Computed values

r2SCAN on HSE06 geometries predicts that C on Si's site next to a vacancy of Si in diamond cubic Si [Fd-3m] (charge -1, spin 1/2, about Cs symmetry, nucleus: Si with 3 Si at 2.33 to 2.34 Å, with the most spin) (remark: the isotropic part lacks core polarization) has an A_iso(²⁹Si) of -328 MHz and a silicon-29 dipolar hyperfine coupling constant (A∥ − A_iso)/2 of -56.1 MHz.

PBEsol on HSE06 geometries gives the complex formed by a C monovacancy and a substitutional F impurity at the C site in 4H-silicon carbide (4H polytype, charge 0, spin 1/2, on the quasi-cubic site of C and the quasi-cubic site of C, about C1 symmetry, nucleus: Si with 3 C at 1.83 to 1.86 Å, with the most spin) (remark: the isotropic part lacks core polarization) an A_iso(²⁹Si) of -241 MHz and a silicon-29 dipolar hyperfine coupling constant (A∥ − A_iso)/2 of -52.0 MHz.